Calculated properties

* Sr2B2S5 (P1), neutral B-on-S antisite (site 3 of 5), 36-atom cell, from the pure elements: GGA-PBEsol E_form 5.4 eV
* HfWRuC (P6̄m2): AM05 electronic density of states near the Fermi level (within about 0.4 eV) 0.537 states/eV per atom